First-principles data

[r2SCAN+D3] Ca2AlNbO6 [P21/c]: calculated least direct gap = 4.10 eV
[LAK] C40 tantalum disilicide [P6₄22, hexagonal]: formation energy = -0.36 eV per atom [measured: formation enthalpy -27.9 kcal/mol (298 K)]